Calculated properties

At the TPSS level, Bi2Se2Te [I4/mmm] shows a DOS near EF (about ±0.2 eV) of 0.332 states/eV per atom.
At the MACE-MPA-0 (machine-learned potential) level, SnAlSb [No. 164] shows a lowest q = 0 optical phonon frequency ν_opt (minus sign if imaginary) of 19.47 cm-1.
According to rSCAN, Ga3InAsSb3 [No. 156] (fixed InGa3PSb3 cell) has a DOS near EF (about ±0.2 eV) of 0.050 states/eV per atom.
At the r²SCAN level, Mo2V3NbSi2 [No. 25] shows a V/N of 14.0 A^3/atom.